ωB97M-V//r2SCAN+rVV10 predicts that the reaction O-[C3H9Si]* + MoOF4 → O-MoOF3* + [C3H9Si]F at a full inhibitor layer of (dimethylamino)trimethylsilane (bound by SiMe3(NMe2) + H* → SiC3H9* + C2H7N; 2.8 per nm²), less one molecule per cell, on a-SiO2 with an OH site density of 4.1 sites/nm² (supercell area of 1.45 nm²) (remark: not checked against measurements; one patch of a glass that a learned potential made; the slab has a lower form) has an apparent activation energy relative to the separated reactants of 0.71 eV, an activation barrier from the adsorbed state of 1.53 eV, an E(adsorbed products) − E(separated reactants) of -0.80 eV and a reaction energy to the fully separated products, referenced to the separated reactants of -0.45 eV.